Computed values

Formula; Symmetry; Case; Theory; Result
GaIn₃Te₂Se₂; P3m1; (0001) in-plane biaxial strain of +2.4%; rev-vdW-DF2; "E_strained − E_unstrained 7.149 meV/atom; mean in-plane stress (negative in compression) 1.446 GPa"
CdCoAsCl; R3m; at 1 GPa; DFT-PBEsol; "density of states within about 0.2 eV of the Fermi energy 0.464 states/eV per atom; average Fermi velocity 2.585 10⁵ m/s"